DFT results

ordered Cd0.5Zn0.5SiSb0.5P1.5 (space group P1, no. 1) was studied in SevenNet-l3i5 (machine-learned potential), where its E_f equals -0.2 eV per atom.

Within r²SCAN+D3(BJ), ordered Ta0.25Nb0.75AsO (space group Cm, no. 8) is found to have a computed electronic band gap of 0.0 eV.

Within GGA-PBEsol, PbKCsF6 (space group P312, no. 149) is found to have a polycrystalline shear modulus in the Voigt-Reuss-Hill approximation of 6.27 GPa, a modulus of elasticity (Hill average) of 16.58 GPa, a c11 of 31.33 GPa, a c12 of 19.20 GPa and a c13 of 10.69 GPa.

Sc3RuAg2 (space group P4/mmm) was studied in HSEsol (remark: without LO-TO splitting), where its highest optical phonon frequency at Γ equals 317 cm^-1.